Calculated properties

Formula; Symmetry; System; Method; Maximum first-shell S–neighbour separation r_max [Å]; ⟨ε⊥⟩ [%]
WMo2ReS8; Pmm2; [001] axis strained uniaxially by -0.75%; PBE+D3(BJ); 2.431; 0.136